Computed values

compound & space group & functional & result \\
\hline
Cu2IrY2 & C2/c, no. 15 & r2SCAN & unscreened Drude plasma frequency ħω_p 2.79 eV; minimum unscreened plasma energy over polarizations 2.19 eV; lowest bulk plasmon energy 13.34 eV; αs (opaque sample) 43 %; visible light transmittance of a 10 nm film 25 %; spectral width of the indefinite-permittivity range 0.00 eV \\
PtSnTa6 & Pm-3, no. 200 & r2SCAN & unscreened Drude plasma frequency ħω_p 2.98 eV; lowest bulk plasmon energy 20.80 eV; plasmonic quality factor −ε1/ε2 at 633 nm 0.07; αs (opaque sample) 39 %; visible light transmittance of a 10 nm film 14 %; interband ε2 averaged over 800–2500 nm 41 \\
Ag3AlMgZn & Cmcm, no. 63 & r2SCAN & unscreened Drude plasma frequency ħω_p 7.68 eV; minimum unscreened plasma energy over polarizations 7.54 eV; lowest bulk plasmon energy 9.87 eV; plasmonic quality factor −ε1/ε2 at 633 nm 0.87; αs (opaque sample) 24 %; visible light transmittance of a 10 nm film 22 % \\
Ba2Bi3MgPd4 & P-4m2, no. 115 & r2SCAN+rVV10 & unscreened Drude plasma frequency ħω_p 3.62 eV; minimum unscreened plasma energy over polarizations 2.28 eV; lowest bulk plasmon energy 10.84 eV; plasmonic quality factor −ε1/ε2 at 633 nm 0.41; αs (opaque sample) 46 %; visible light transmittance of a 10 nm film 45 % \\
CaCu2Zn2 & I4/mmm & r2SCAN & unscreened Drude plasma frequency ħω_p 6.74 eV; minimum unscreened plasma energy over polarizations 5.77 eV; lowest bulk plasmon energy 11.25 eV; plasmonic quality factor −ε1/ε2 at 633 nm 2.4; αs (opaque sample) 18 %; visible light transmittance of a 10 nm film 37 % \\
Mg2Pd5Y & I4/mmm, no. 139 & r2SCAN & unscreened Drude plasma frequency ħω_p 4.46 eV; minimum unscreened plasma energy over polarizations 4.24 eV; αs (opaque sample) 42 %; visible light transmittance of a 10 nm film 27 %; spectral width of the indefinite-permittivity range 0.00 eV; interband ε2 averaged over 800–2500 nm 32 \\
Sr2Au4SnSb3 & P-4m2 & r2SCAN+rVV10 & unscreened Drude plasma frequency ħω_p 3.51 eV; minimum unscreened plasma energy over polarizations 2.98 eV; lowest bulk plasmon energy 11.93 eV; αs (opaque sample) 46 %; visible light transmittance of a 10 nm film 26 %; spectral width of the indefinite-permittivity range 0.00 eV \\
BiCa & P4/mmm, no. 123 & r2SCAN+rVV10 & unscreened Drude plasma frequency ħω_p 6.49 eV; minimum unscreened plasma energy over polarizations 2.37 eV; lowest bulk plasmon energy 11.48 eV; plasmonic quality factor −ε1/ε2 at 633 nm 0.17; αs (opaque sample) 35 %; visible light transmittance of a 10 nm film 58 % \\
Pd2TiSb & P4/mmm & r2SCAN & unscreened Drude plasma frequency ħω_p 3.47 eV; minimum unscreened plasma energy over polarizations 3.10 eV; lowest bulk plasmon energy 16.78 eV; αs (opaque sample) 46 %; visible light transmittance of a 10 nm film 24 %; spectral width of the indefinite-permittivity range 0.00 eV \\
Ru3Sc2Zr & P-3m1, no. 164 & r2SCAN & unscreened Drude plasma frequency ħω_p 5.65 eV; minimum unscreened plasma energy over polarizations 5.57 eV; lowest bulk plasmon energy 11.47 eV; αs (opaque sample) 43 %; visible light transmittance of a 10 nm film 26 %; spectral width of the indefinite-permittivity range 0.00 eV \\
Mo2VW2 & R-3m, no. 166 & r2SCAN & unscreened Drude plasma frequency ħω_p 7.02 eV; lowest bulk plasmon energy 10.93 eV; plasmonic quality factor −ε1/ε2 at 633 nm 0.00; αs (opaque sample) 36 %; visible light transmittance of a 10 nm film 17 %; spectral width of the indefinite-permittivity range 0.00 eV \\
AsCHfTa & P-3m1, no. 164 & r2SCAN & unscreened Drude plasma frequency ħω_p 3.21 eV; minimum unscreened plasma energy over polarizations 3.16 eV; lowest bulk plasmon energy 21.07 eV; plasmonic quality factor −ε1/ε2 at 633 nm 0.02; αs (opaque sample) 45 %; visible light transmittance of a 10 nm film 29 % \\
Al2Ga2NiY & Cmcm, no. 63 & r2SCAN & unscreened Drude plasma frequency ħω_p 4.44 eV; minimum unscreened plasma energy over polarizations 3.11 eV; lowest bulk plasmon energy 14.89 eV; plasmonic quality factor −ε1/ε2 at 633 nm 0.06; αs (opaque sample) 38 %; visible light transmittance of a 10 nm film 18 % \\
Sr3Ca4Ag4 & Immm & r2SCAN & unscreened Drude plasma frequency ħω_p 3.37 eV; lowest bulk plasmon energy 4.18 eV; width of the transparency window above the plasmon 0.00 eV; plasmonic quality factor −ε1/ε2 at 633 nm 1.8; αs (opaque sample) 29 %; visible light transmittance of a 10 nm film 56 % \\
Cu5Ga7La & Imm2, no. 44 & r2SCAN & unscreened Drude plasma frequency ħω_p 4.99 eV; minimum unscreened plasma energy over polarizations 4.82 eV; lowest bulk plasmon energy 14.37 eV; plasmonic quality factor −ε1/ε2 at 633 nm 0.30; αs (opaque sample) 31 %; visible light transmittance of a 10 nm film 13 % \\
CoPt3Sc4 & I4/mmm, no. 139 & r2SCAN & unscreened Drude plasma frequency ħω_p 4.84 eV; minimum unscreened plasma energy over polarizations 4.60 eV; lowest bulk plasmon energy 12.61 eV; plasmonic quality factor −ε1/ε2 at 633 nm 0.44; αs (opaque sample) 41 %; visible light transmittance of a 10 nm film 41 % \\
O6PdRh2Zn & Cmmm, no. 65 & r2SCAN & unscreened Drude plasma frequency ħω_p 1.80 eV; minimum unscreened plasma energy over polarizations 1.39 eV; lowest bulk plasmon energy 9.80 eV; αs (opaque sample) 69 %; visible light transmittance of a 10 nm film 56 %; spectral width of the indefinite-permittivity range 0.00 eV \\
Bi3Se4 & Cmmm, no. 65 & r2SCAN+rVV10 & unscreened Drude plasma frequency ħω_p 4.89 eV; minimum unscreened plasma energy over polarizations 4.37 eV; lowest bulk plasmon energy 1.32 eV; width of the transparency window above the plasmon 0.00 eV; αs (opaque sample) 46 %; visible light transmittance of a 10 nm film 15 % \\
AuFeTi2 & P4/mmm, no. 123 & r2SCAN & unscreened Drude plasma frequency ħω_p 4.50 eV; minimum unscreened plasma energy over polarizations 2.58 eV; lowest bulk plasmon energy 13.63 eV; αs (opaque sample) 42 %; visible light transmittance of a 10 nm film 27 %; spectral width of the indefinite-permittivity range 0.00 eV \\
Ba2Au4ZnGa3 & P-4m2 & r2SCAN & unscreened Drude plasma frequency ħω_p 4.28 eV; minimum unscreened plasma energy over polarizations 4.07 eV; lowest bulk plasmon energy 10.54 eV; plasmonic quality factor −ε1/ε2 at 633 nm 0.47; αs (opaque sample) 35 %; visible light transmittance of a 10 nm film 24 % \\
PaRu3 & Pm-3m, no. 221 & r2SCAN & unscreened Drude plasma frequency ħω_p 6.72 eV; lowest bulk plasmon energy 11.90 eV; plasmonic quality factor −ε1/ε2 at 633 nm 0.55; αs (opaque sample) 31 %; visible light transmittance of a 10 nm film 23 %; interband ε2 averaged over 800–2500 nm 64 \\
AuMg2Sn & P4/mmm, no. 123 & r2SCAN & unscreened Drude plasma frequency ħω_p 9.15 eV; minimum unscreened plasma energy over polarizations 8.05 eV; lowest bulk plasmon energy 12.18 eV; plasmonic quality factor −ε1/ε2 at 633 nm 2.2; αs (opaque sample) 15 %; visible light transmittance of a 10 nm film 30 % \\
ThZn4 & I4/mmm, no. 139 & r2SCAN & unscreened Drude plasma frequency ħω_p 5.18 eV; lowest bulk plasmon energy 13.68 eV; plasmonic quality factor −ε1/ε2 at 633 nm 0.13; αs (opaque sample) 38 %; visible light transmittance of a 10 nm film 20 %; spectral width of the indefinite-permittivity range 0.00 eV \\
HfCuAg & P4/nmm & r2SCAN & unscreened Drude plasma frequency ħω_p 3.60 eV; minimum unscreened plasma energy over polarizations 2.94 eV; lowest bulk plasmon energy 11.56 eV; αs (opaque sample) 47 %; visible light transmittance of a 10 nm film 21 %; spectral width of the indefinite-permittivity range 0.00 eV \\
NiTi2Zr & Cmcm, no. 63 & r2SCAN & unscreened Drude plasma frequency ħω_p 2.99 eV; minimum unscreened plasma energy over polarizations 2.29 eV; lowest bulk plasmon energy 15.62 eV; plasmonic quality factor −ε1/ε2 at 633 nm 0.03; αs (opaque sample) 41 %; visible light transmittance of a 10 nm film 20 % \\
Al5CuPtSr & Imm2, no. 44 & r2SCAN & unscreened Drude plasma frequency ħω_p 5.03 eV; minimum unscreened plasma energy over polarizations 4.64 eV; lowest bulk plasmon energy 14.45 eV; αs (opaque sample) 39 %; visible light transmittance of a 10 nm film 18 %; spectral width of the indefinite-permittivity range 0.00 eV \\
Ni2Pd & Fd-3m, no. 227 & r2SCAN & unscreened Drude plasma frequency ħω_p 4.85 eV; lowest bulk plasmon energy 8.23 eV; plasmonic quality factor −ε1/ε2 at 633 nm 0.25; αs (opaque sample) 31 %; visible light transmittance of a 10 nm film 18 %; interband ε2 averaged over 800–2500 nm 46 \\
Co2Sn3 & P63/mmc & r2SCAN & unscreened Drude plasma frequency ħω_p 3.94 eV; minimum unscreened plasma energy over polarizations 1.35 eV; lowest bulk plasmon energy 15.27 eV; αs (opaque sample) 42 %; visible light transmittance of a 10 nm film 20 %; spectral width of the indefinite-permittivity range 0.14 eV \\
V6C3N & R3 & r2SCAN & unscreened Drude plasma frequency ħω_p 3.23 eV; minimum unscreened plasma energy over polarizations 2.75 eV; lowest bulk plasmon energy 13.38 eV; plasmonic quality factor −ε1/ε2 at 633 nm 0.08; αs (opaque sample) 40 %; visible light transmittance of a 10 nm film 20 % \\
Mg3In13 & P4/mmm & r2SCAN & unscreened Drude plasma frequency ħω_p 7.53 eV; minimum unscreened plasma energy over polarizations 6.94 eV; lowest bulk plasmon energy 11.24 eV; plasmonic quality factor −ε1/ε2 at 633 nm 3.3; αs (opaque sample) 9 %; visible light transmittance of a 10 nm film 15 % \\
Ag3Te2Se4 & C2/m & r2SCAN+rVV10 & unscreened Drude plasma frequency ħω_p 3.29 eV; minimum unscreened plasma energy over polarizations 1.36 eV; lowest bulk plasmon energy 16.89 eV; αs (opaque sample) 47 %; visible light transmittance of a 10 nm film 36 %; spectral width of the indefinite-permittivity range 0.46 eV \\
Mg6ZnGa2 & Immm & r2SCAN & unscreened Drude plasma frequency ħω_p 5.39 eV; minimum unscreened plasma energy over polarizations 5.10 eV; lowest bulk plasmon energy 1.90 eV; width of the transparency window above the plasmon 0.00 eV; αs (opaque sample) 30 %; visible light transmittance of a 10 nm film 25 % \\